We ran DFT (r2SCAN) on PdF4 [Fdd2, #43] and found that its RMS atomic displacement (Pd, a axis, 298 K) is 0.082 Å, its rms displacement of Pd along the b axis at 298 K is 0.080 Å, its rms vibrational amplitude of palladium in the c direction at 298 K is 0.096 Å, its RMS atomic displacement (F, a axis, 298 K) is 0.126 Å, its rms displacement of F along the b axis at 298 K is 0.123 Å and its rms vibrational amplitude of fluorine in the c direction at 298 K is 0.118 Å.

When D022 VPd3 is calculated with DFT (r2SCAN), the rms vibrational amplitude of vanadium in the c direction at 298 K is 0.075 Å, the V RMS displacement ⊥ c at 298 K is 0.078 Å, the rms vibrational amplitude of palladium in the c direction at 298 K is 0.073 Å and the Pd RMS displacement ⊥ c at 298 K is 0.081 Å.